Calculated properties

SrLa$_{3}$Ni in Pm$\bar{3}$m, #221 | r2SCAN | V/N 37.4 Å³/atom
TcBr$_{3}$Cl in Cc, #9 | r2SCAN+rVV10 | magnitude of the Cl quadrupole coupling constant 31.8 MHz | highest Cl NQR frequency 16.0 MHz
Co$_{5}$Ir$_{4}$ in I4/mmm, #139 | r2SCAN | modulus of the Co atomic spin moment with SO coupling 2.04 μ_B | modulus of the Ir atomic spin moment with SO coupling 0.47 μ_B | net spin magnetic moment including spin–orbit interaction 11.63 μB per formula unit
Sr$_{2}$MgZn in P4/mmm, #123 | r2SCAN | shear modulus G 14.8 GPa | Young modulus 36.5 GPa | Poisson ratio (ν) 0.23 | crystal density 3.33 g cm⁻³ | bulk modulus (K) 22.8 GPa | universal anisotropy factor A$_{U}$ 0.85
La2Pd5Zn4 in Fmmm | r2SCAN | ρ × λ (worst axis) 31.0 ×10⁻¹⁶ Ω m²
Rb$_{2}$ErPuTe$_{4}$ in P2/m, #10 | r2SCAN+rVV10 | electron DOS effective mass 11 m_0 | conduction band effective density of states N$_{c}$ at room temperature 8.6e+20 cm⁻³ | energy of the next same-spin conduction band above the lowest conduction band 0.00 eV | hole effective mass m$_{h}$* 1.2 m_0 | hole density-of-states effective mass 1.2 m_0 | valence band effective density of states N$_{v}$ at room temperature 3.4e+19 cm⁻³
ytterbium oxyhydroxide in P2$_{1}$/m, #11 | r2SCAN | conduction-band effective mass 23.00 m_0
Pt$_{2}$Zn$_{3}$ in C2/m, #12 | r2SCAN | Drude plasma frequency 6.83 eV | Fermi-surface rms average of v$_{F}$ 9.15 ×10⁵ m/s | product of electrical resistivity ρ and carrier mean free path λ 9.94 ×10⁻¹⁶ Ω m² | minimum unscreened plasma frequency 5.91 eV | largest principal value of ω$_{p}$ 7.47 eV | product of bulk resistivity and mean free path (ρ$_{0λ}$) along the optimal axis 8.66 ×10⁻¹⁶ Ω m²
HoY$_{2}$N$_{3}$ in P$\bar{3}$m1, #164 | r2SCAN | V/N 14.5 Å³/atom
Pd$_{3}$Au$_{2}$Al$_{4}$ in C2/m, #12 | r2SCAN | ρ × λ (worst axis) 15.1 ×10⁻¹⁶ Ω m²
Ba$_{3}$GeO$_{5}$ in I4/mcm, #140 | r2SCAN | basal-plane hole effective mass 0.93 m_0
Ba$_{2}$CaPd$_{2}$ in Immm, #71 | r2SCAN | E$_{f}$ -0.48 eV/atom